DFT results

RhSi (space group P213), 0.2 at.% excess Si
functional: RPBE + dilute-defect thermodynamics
remark: the same calculation in r2SCAN missed its lab check on diffusion in compounds
effective activation energy for Rh vacancy-mediated diffusion at 300 °C (formation + migration): 2.55 eV
effective activation energy for Si vacancy-mediated diffusion at 300 °C (formation + migration): 2.71 eV
effective activation energy for diffusion via the Rh antisite-vacancy pair at 300 °C (formation + migration): 6.67 eV
Arrhenius activation energy of diffusion by Rh interstitials at 300 °C, including defect formation and migration: 5.83 eV
Arrhenius activation energy of diffusion by Si interstitials at 300 °C, including defect formation and migration: 4.10 eV

rutile modification of TiO2, film orientation: (001), biaxial strain: +3%, SG: I-4
functional: r2SCAN+rVV10
remark: not checked against measurements
O contribution to the valence band maximum: 0.94
Ti contribution to the valence band maximum: 0.06
Ti contribution to the conduction band minimum: 0.96

dissociation of adsorbed OH into adsorbed H and O on Si-terminated Mo3Si(110)
functional: RPBE//rev-vdW-DF2
Ea from the adsorbed reactant: 1.25 eV

aluminum adsorption system on fcc rhodium (100) with one adsorbed atom per cell, in-plane cell area 116 Å²
functional: PBEsol + Boltzmann transport
remark: the same calculation in r2SCAN missed its lab check
surface diffuseness 1 − p (0 = fully specular): 0.463
resistivity increase due to surface scattering times film thickness, per surface, for thick films: 3.10 μΩ cm nm
diffuse scattering cross section per defect: 9.5 Å²
Δ(ρt) relative to the clean surface, per defect per nm²: 0.64 μΩ cm nm

V_O+2H complex in a-InGaO (In:Ga = 1:1), 8 sampled electron trap sites, EF at the CBM
functional: HSE06
remark: a learned potential made the glass; not checked against measurements
fraction of sites with stable charge state +2: 100 %

Na+Ga co-substituted rocksalt ZnO (cation-site fractions: 25% Na, 25% Ga), zero external stress, random alloy modelled by one Zn24Na12Ga12O48 SQS
functional: r2SCAN+rVV10
crystal volume per cation-sublattice site: 19.74 Å^3

gas-phase reaction WO2Me2 → WO2Me + Me
functional: a collision-limit estimate on r2SCAN-D4//PBE0-D3(BJ)
remark: not checked against measurements
log10 k∞ (s⁻¹), upper bound, 200 °C: -17.7
log10 k∞ (s⁻¹), upper bound, 300 °C: -11.4
log10 k∞ (s⁻¹), upper bound, 400 °C: -7.0

amorphous multicomponent oxide with In, Ga and Zn cations in a mole ratio of 1:4:1, O atom (bonded to 1 In, 1 Ga and 1 Zn; 3.10 Å from the defect) at an O vacancy (charge 0; the missing O was bonded to 3 Ga; nearest metals Ga at 1.4 Å, Ga at 1.6 Å, Ga at 2.1 Å, Ga at 2.8 Å and Ga at 3.4 Å)
functional: r2SCAN
remark: not checked against measurements; a learned potential made the glass; with the core hole its sign may differ
O 1s XPS binding energy shift (initial-state approximation) referenced to the mean of all O sites in the defect-free film: -0.05 eV
O 1s binding energy shift in the initial-state approximation, relative to the same atom without the defect: 0.16 eV

Σ3 CSL asymmetric tilt boundary in bcc Mo (GB planes (552) and (112), rotation axis [1-10])
functional: r2SCAN
remark: this method missed its lab check
GBE: 1.959 J/m²
ΔV/A: 0.25 Å

SiO2(101) (α-cristobalite, 4.9 single silanols/nm²), band of the bend of OH bonded to Si (mixed with the Si-O stretch of OH bonded to Si; the lower in wavenumber of 2 such; 3 modes per cell) at the reacting site before the step O-H* + SiH3(NiPr2) → O-SiH3* + HNiPr2, slab model with a cell area of 1.6 nm²
functional: rev-vdW-DF2
remark: not checked against measurements
out-of-plane IR intensity per cell: 190 km/mol

intermediate 1 for Si-N cleavage of Si(NH2)2F-NHSiH3 (Si3N4 cluster model) by H3PO4 in aqueous solution, 6 further explicit waters, etchant at 1 mol/L, associative path; at this point: adduct
functional: ωB97M-V/SMD//B3LYP-D4
bond order (Wiberg) of the Si–N linkage to the departing fragment: 0.79
IAO partial charge of the central Si: 1.80 e
IAO partial charge of the leaving nitrogen atom: -1.18 e
WBI of the newly formed Si–O bond: 0.59

the aqueous oxidation of the Ge-Si bond of Ge(SiH3)(OH)2-SiH3 (a cluster model of SiGe) by H2O2, 6 further explicit waters, etchant at 1 mol/L, multistep oxidation
functional: ωB97M-V/SMD//B3LYP-D4
remark: this method missed its lab check; ωB97M-V's barriers for Ge and SiGe are far above those from measured etch rates
Gibbs free energy barrier at 25 °C (largest rise from the reactants or any preceding minimum): 82.3 kJ mol⁻¹
log10 of the pseudo-first-order Eyring rate constant per bond in s⁻¹ at 25 °C and 1 mol/L etchant: -1.6
log10 of the bimolecular Eyring rate constant per bond (L mol⁻¹ s⁻¹, 25 °C, dilute limit): -1.6

silver at the (11-21)[1-100] symmetric tilt grain boundary in hcp ruthenium, 0.84 nm² per solute atom
functional: PBEsol
remark: only its sign in r2SCAN was checked against measurements
Rice-Wang change in work of separation per solute atom, solute left in its as-cleaved position (negative if embrittling): -1.99 eV

dication [Pt(C6H5N3)(H2O)3]²⁺ in water, square planar, singlet, ligand bound by 1 ring N, protonated at ring N; ligand, in any protonation state: benzotriazole
functional: ωB97M-V/SMD//B3LYP-D4 with no outer waters
Pt–N(ring) Wiberg bond index: 0.52
smallest Pt–O(water) Wiberg bond index (WBI): 0.31
largest Pt–water Wiberg bond order: 0.38

rock salt Ga0.75Sc0.25N with Y on 2.08% of the cation sites, stress-free, one quasi-random Ga35Sc12YN48 cell
functional: r2SCAN
remark: not checked against measurements
a-axis lattice parameter: 4.316 Å

electron-impact fragmentation of GeOF2 gas into the cation GeF2⁺ and the atomic anion O⁻
functional: r2SCAN-D4//ωB97X-D3(BJ)
remark: not checked against measurements
reaction threshold energy from thermochemistry at 0 K: 12.93 eV

amorphous In-Ga-Zn oxide (In:Ga:Zn = 4:2:3), Zn atom (bonded to 4 O; 2.54 Å from the defect) at interstitial H (charge -1; as a hydroxyl; nearest metals Zn at 2.3 Å, Zn at 2.3 Å, Zn at 2.5 Å, In at 2.7 Å and In at 3.1 Å)
functional: r2SCAN
remark: such values missed their lab check; a learned potential made the glass; it may ionize in a larger cell; metals trap two of the electrons, and in HSE06 such forms are almost never as stable as charge +1; the sign means little, as η is near 1
⁶⁷Zn quadrupolar coupling constant C_Q: -25.7 MHz
electric field gradient asymmetry parameter: 0.90

CH3CH2CH2CH adsorbed on Si-terminated CoSi2(111)
functional: rev-vdW-DF2
d_min(C–Si), adsorbate C to surface Si: 1.85 Å
d_min(C–Co), adsorbate C to surface Co: 2.12 Å
length of the longest C-C bond within the adsorbed species: 1.53 Å

initially bare NiSi(010), in the setting Pnma, whose b is the shortest axis, after adsorbing 10.6 Br per nm², removal of one surface atom as Ni(g), 1.13 nm² cell
functional: rev-vdW-DF2//r2SCAN+rVV10
remark: not checked against measurements; a rebuilt layer, which a real surface needn't reach; an upper bound; the starting surface has a lower form
energy of removal at the most favourable site found, using surface ligands where any are needed: 5.56 eV

gaseous GaCl2(dmp), name: dichloro(3-dimethylaminopropyl)gallium
functional: binary-encounter-Bethe (BEB) theory on Hartree-Fock orbitals with an ωB97M-V threshold
remark: not checked against measurements
Maxwellian-averaged ionization rate coefficient at an electron temperature of 2 eV: 4.1e-16 m³/s
Maxwellian-averaged ionization rate coefficient at an electron temperature of 3 eV: 3.7e-15 m³/s
Maxwellian-averaged ionization rate coefficient at an electron temperature of 5 eV: 2.7e-14 m³/s
Maxwellian-averaged ionization rate coefficient at an electron temperature of 10 eV: 1.5e-13 m³/s

Hf0.5Zr0.5O2:La,Ge (antipolar Pbca, La = 6.25% of cations, Ge = 3.12% of cations, compensating V_O = 1.56% of O sites), zero external stress, random alloy modelled by one Zr15Hf14La2GeO63 SQS
functional: r2SCAN
remark: not checked against measurements
minimum pseudocubic lattice parameter: 5.055 Å
intermediate pseudo-cubic cell parameter: 5.116 Å
longest pseudocubic lattice constant: 5.259 Å

SiH3SiH2SiH2(a) → SiH2SiH2(a) + SiH3(a) on the Si-terminated (111) surface of TiSi2 with the C54 structure
functional: r2SCAN+rVV10//rev-vdW-DF2
remark: the same calculation in rev-vdW-DF2 missed its lab check
Ea from the adsorbed reactant: 0.42 eV

amorphous In-Ga-Zn oxide (In:Ga:Zn = 3:1:1), 14 Zn atoms, defect-free, quenched sample 1
functional: LAK on r2SCAN geometries
remark: such values missed their lab check; a learned potential made the glass
mean absolute ⁶⁷Zn NQCC (C_Q) over all Zn nuclei: 23.0 MHz
mean abs(C_Q) of ⁶⁷Zn (10 sites, Zn–O CN = 4): 20.7 MHz
mean abs(C_Q) of ⁶⁷Zn (3 sites, Zn–O CN = 5): 22.8 MHz

a-Ga-Zn-O (cation ratio Ga:Zn = 2:1), O atom (bonded to 2 Ga and 1 Zn; 3.04 Å from the defect) at interstitial H (charge -1; as H on metal; nearest metals Ga at 1.6 Å, Zn at 1.8 Å, Ga at 2.9 Å, Ga at 3.2 Å and Zn at 3.2 Å)
functional: r2SCAN
remark: not checked against measurements; a learned potential made the glass; usually not the lowest form at this charge; includes a lasting rearrangement of the glass; without the cell's charged background, about 0.2 eV higher per unit of positive charge; with the core hole its sign may differ
O 1s XPS binding energy shift (initial-state approximation) referenced to the mean of all O sites in the defect-free film: -0.12 eV
O 1s binding energy shift in the initial-state approximation, relative to the same atom without the defect: 0.30 eV